Crystal; Case; Method; Remark; Result
atomic N adsorbed on β-Si3N4(0001) with 6.0 Cl and 6.0 NH per nm²; coverage of 0.67 nm⁻²; r2SCAN+rVV10; "at best metastable, as a reacted form is lower in r2SCAN+rVV10; a bond of the surface opens"; "energy cost of deforming the surface to its adsorbed geometry 4.14 eV; interaction energy of the deformed adsorbate and surface -5.17 eV; non-local van der Waals contribution to the adsorption energy -0.12 eV; adsorption ΔZPE 0.12 eV; highest-frequency harmonic mode of the adsorbate 1350 1/cm"
interstitial O near the interface of amorphous Al2O3 on amorphous In3GaZn2O8; 2.7 Å into the amorphous In3GaZn2O8 from interface 1, bonded to 1 In + 1 O + 1 Zn at charge +1, bonded to 2 Ga + 1 In at charge -2; HISS; "one site in one model; a metastable level in HSE06; the glass itself may hold the carrier; the defect moves or rebonds away from this site; not converged with the cell's size; the same calculation in HSE06 missed its lab check"; (0/-1) charge transition level above the VBM of amorphous In3GaZn2O8 3.07 eV